Calculated properties

Sn2O3 in C2/m; r2SCAN+D3(BJ); shortest distance from O to its first shell of neighbours 2.038 Å; longest distance from O to its first shell of neighbours 2.123 Å
TiO2(B) in C2/m; r²SCAN; shortest distance from O to its first shell of neighbours 1.764 Å; longest distance from O to its first shell of neighbours 2.132 Å
K2Li2PtO4 in C2/m; HSE; shortest distance from O to its first shell of neighbours 1.832 Å; longest distance from O to its first shell of neighbours 2.066 Å
monoclinic LaO4Sr in No. 8, +0.75% isotropic strain within the (100) plane; r²SCAN (remark: doubtful: two programs disagree under PBEsol); shortest distance from O to its first shell of neighbours 1.368 Å